Q: What does hybrid DFT (HSE06) give for an indium-on-phosphorus antisite defect in zinc-blende InP (charge +3, spin 1/2, about Cs symmetry) (remark: this charge is never the stable one)?
A: The total net spin on indium atoms is 0.64 electrons and the total net spin on phosphorus atoms is 0.36 electrons.